Formula & Symmetry & Functional & Share of Sn s in the conduction edge [%] \\
\hline
ilmenite-type ZnSnO$_{3}$ & R-3 & r²SCAN & 31.4 \\